1. the gas-phase ion-pair formation e⁻ + AlMeCl → AlCl⁺ + CH3⁻ + e⁻: r2SCAN-D4//ωB97X-D3(BJ) (remark: not checked against measurements) thermochemical threshold at 0 K 10.70 eV